Compound & Method & Theoretical band gap [eV] \\
\hline
O3-sodium cobalt oxide & HSE06 & 4.09 \\